DFT results

formula; space group; system; theory; volume [Å³ per atom]
Li4SrSb2; R-3m, no. 166; -; DFT-PBEsol; 22.5
CaTiPt2Ge; I-4m2, no. 119; -; DFT-PBEsol; 18.6
K4H3F; I4/mmm, no. 139; -; PET-MAD-S 1.6 (machine-learned potential); 21.1
SnCSi; Imm2, no. 44; +1.2% biaxial strain in the (001) plane; CHGNet 0.3.0 (machine-learned potential); 17.4